Simulation summary

Crystal; Case; Theory; Remark; Result
O-vacancy hopping along the (100) twin boundary in monoclinic ZrO2; q = 0; PBEsol; "the same calculation in r2SCAN missed its lab check; a carrier is delocalized, so it depends on the cell's size"; migration barrier (along [010]) 2.30 eV
diffusion of the pair of substitutional P and a vacancy on Ni sites in bulk CsCl-type NiAl; -; RPBE; "not checked against measurements; a path might leave an antisite behind"; migration barrier 1.82 eV